Computed values

At the rev-vdW-DF2 level, the band of the antisymmetric N-C stretch of CH3 bonded to N (mixed with the rock of CH3 bonded to N; one mode per cell) at the reacting site after the step O-H* + O-Hf(C5H5)(NMe2)2* → (O)2Hf(C5H5)(NMe2)* + HNMe2 (earlier: HfCp(NMe2)3 binds at O-H and loses NMe2 as HNMe2) on amorphous SiO2 with a surface OH density of 4.1 nm⁻² (1.5 nm² supercell) (remark: not checked against measurements; one small patch, and a learned potential made the glass; the product may have lower forms) shows an out-of-plane IR intensity per cell of 0.2 km/mol.
At the rev-vdW-DF2 level, the band of the umbrella of SiH3 bonded to Si (one mode per cell) at the reacting site after the step Si2H6(g) → Si2H5* + H* (at two bonded surface atoms (bare Ge and bare Ge)) on Si(110) slab with H atoms on the remaining surface sites (1.3 nm² supercell) (remark: not checked against measurements; the product may have lower forms) shows an out-of-plane IR intensity per cell of 27 km/mol.